Computed values

formula, symmetry, case, theory, remark, result
TlF3, Pnma, "(100) surface, 8.8 Å film", HSEsol, -, calculated VBM–CBM gap 2.74 eV
Nb2MoZn(110) surface, P4/mmm, t_film = 6.9 Å, optB86b-vdW, -, work function φ 4.75 eV
Ga2S3, -, "point defect Zn_Ga (6-fold site) in a sheet, 1 of 16 replaced", HSE06, doubtful, work function φ 7.25 eV
CdCa4O5, C2/m, -, r2SCAN, -, formation energy -2.86 eV per atom
chalcopyrite AgGaSe2, I-42d, "Au substituting for Ga, 1 in 8", r²SCAN+D4, "doubtful: the moment doesn't fit the electron count, so bands are partly filled on this k-mesh", total spin magnetic moment of the cell 0.586 Bohr magnetons; largest local magnetic moment (spin contribution) 0.065 Bohr magnetons
Sr7CaNi4, P1, -, PET-OMat-S (machine-learned potential), -, bulk modulus K 15 GPa
Sn3Si3CGe5, Cm, "Bi substituting for Ge (site 1 of 5), 1 in 15", EV93, -, density of states within about 0.4 eV of the Fermi energy 0.141 states/eV per atom
Sn2PtSe6, P-31m, "sheet, 4 layers", optB88-vdW, -, cleavage energy Ecl 0.35 J/m²